Formula & Symmetry & System & Method & Work function [eV] \\
\hline
In & - & (111)-oriented slab, about 8 Å thick, with Nb for the outermost In & GGA-PBE & 4.0 \\
beta-MoGe2 & I4/mmm & (101) surface, 15.5 Å film & GGA-PBEsol & 4.9 \\
tetragonal TiRuNiAl & P4mm, tetragonal & (110)-oriented surface, 6.5 Å film & DFT-LDA & 4.6 \\
orthorhombic ordered W₀.₂₅Mo₀.₇₅C & Imm2, orthorhombic & (100)-oriented surface, 5.8 Å film & r²SCAN & 4.4 \\